First-principles data

crystal; symmetry; system; functional; result
Nb8Re; I4/mmm; (310) slab; DFT (r2SCAN); work function Φ 3.95 eV
Al2InNi5; Cmmm; (010) slab, spin-restricted; DFT (r2SCAN); work function Φ 4.23 eV
N5Ti8; P-4m2; -; DFT (PBEsol); formation energy -1.58 eV atom⁻¹
BaIn2Pd3; P6/mmm; -; DFT (r2SCAN); net spin moment 0.00 μB/atom